Computed values

Task: estimate the r²SCAN result for the (10$\bar{1}$4) surface plane of Y$_2$S$_3$O$_{12}$ in R$\bar{3}$c (top layer YO$_2$, then O).
Answer: specific surface energy 0.61 J m-2

Task: estimate the r²SCAN+rVV10 result for the (10$\bar{1}$1) surface plane of InGeTe$_2$ in R$\bar{3}$m (top layer half a plane of In, then Te).
Answer: specific surface energy 0.41 J m-2

Task: estimate the r²SCAN result for the (001) surface plane of ordered TiGe$_{0.125}$Si$_{0.875}$ in P$\bar{1}$ (top layer Ti$_4$GeSi$_3$, then Ti$_4$Si$_4$).
Answer: specific surface energy 1.87 J m-2

Q: What does r²SCAN+U give for the (100) surface plane of CrGaTeO$_6$ in P4$_2$nm (top layer 3 O, then GaCrTe)?
A: The specific surface energy is 1.53 J m-2.

Task: estimate the r²SCAN+rVV10 result for the (110) surface plane of SnBa$_2$S$_4$ in Ama2 (top layer S, then S and S).
Answer: specific surface energy 0.47 J m-2

Q: What does r²SCAN+U give for the (001) surface plane of MnCsF$_4$ in P4/n (top layer half a plane of Cs, then Cs)?
A: The specific surface energy is 0.34 J m-2.

Q: What does r²SCAN give for the (010) surface plane of HfAgF$_5$ in Immm (top layer F, then AgHfF$_3$)?
A: The specific surface energy is 0.23 J m-2.

Task: estimate the r²SCAN result for the (011) surface of Ba2ScGaO5 in Imma (ending in half a plane of Sc over O).
Answer: specific surface energy 1.14 J m-2